DFT results

Calculations on cubic Zr-Cu-Zn compound ZrCu₂Zn₂₀ in #227 with r²SCAN yield a d_NN(Cu–Zn) of 2.44 angstrom, a shortest Zn–Zn bond length of 2.51 angstrom and a d_NN(Zr–Zn) of 2.99 angstrom.